First-principles data

Crystal & Case & Functional & Remark & Coating-induced work function change [eV] \\
\hline
pristine (110) facet of W & ordered monolayer of the sulfonic acid C12H26O3S (R-SO3H → RSO3* + ½ H2, R = dodecyl), packing density 3.54 molecules/nm², 1 per supercell & BEEF-vdW on rev-vdW-DF2 geometries & this kind of calculation missed its lab check; such changes were mostly too negative & -2.98 \\
pristine (110) facet of Mo & ordered monolayer of the carboxylic acid C9H18O2 (R-COOH → RCOO* + ½ H2, R = octyl), packing density 4.09 molecules/nm², 2 per supercell & r²SCAN+rVV10 on rev-vdW-DF2 geometries & this kind of calculation missed its lab check; such changes were mostly too negative; a carboxylate has bent over, and binds through its carbon too & -0.85 \\
bare Cu(100) & ordered monolayer of the phosphonic acid C4H11O3P (R-PO(OH)2 → RPO3* + H2, R = butyl), 4.51 molecules per nm², 2 per cell & BEEF-vdW on rev-vdW-DF2 geometries & this kind of calculation missed its lab check; such changes were mostly too negative & 0.22 \\
adsorbate-free TiN(100) & ordered monolayer of the thiol C11H24S (R-SH → RS* + ½ H2, R = undecyl), packing density 3.74 molecules/nm², 1 per supercell & r²SCAN+rVV10 on rev-vdW-DF2 geometries & this kind of calculation missed its lab check; such changes were mostly too negative & 1.09 \\